crystal, symmetry, theory, calculated E_gap [eV]
BiCm3O3, C2/m, r2SCAN, 0.41
FeMn7O10Cl3, Fm-3m, HSE06, 2.93
ZnSiF6, R-3, GW (G₀W₀@r2SCAN), 11.34
Ti2BaTeO8, C2/m, r2SCAN, 3.76
ordered Hg0.5Cd0.5Se, Cm, GW (G₀W₀@HSE06), 0.85
rubidium lead bismuth bromide RbPbBiBr6, P-31c, HSE06, 3.85
bismuth copper fluoride Bi2CuF12, P-1, HSE06, 2.83
yttrium rhodium palladium boride YRh2PdB, P4/mmm, r2SCAN, 0.00
yttrium silver oxide YAgO2, Pnma, HSE06, 2.94
zinc-blende LaN, -, r2SCAN, 1.51
barium indium selenide Ba5InSe6, C2/m, r2SCAN+rVV10, 0.28
C18H11N3O2, P1, HSE06, 1.93